## 3C-SiC (F-43m), Cu on C's site, charge +3, Cu relaxed off the site, like an interstitial beside a vacancy, no free-carrier scattering, 1e20 defects/cm³
r2SCAN + T-matrix and Boltzmann transport results
remark: this method missed its lab check on dopants that give free carriers; the defect's scattering is probably a little low
mean phonon-defect scattering rate (2 THz): 0.91 ns⁻¹
mean phonon-defect scattering rate (3 THz): 13 ns⁻¹
mean phonon-defect scattering rate (4 THz): 260 ns⁻¹
mean phonon-defect scattering rate (6 THz): 130 ns⁻¹
mean phonon-defect scattering rate (8 THz): 180 ns⁻¹
mean phonon-defect scattering rate (12 THz): 140 ns⁻¹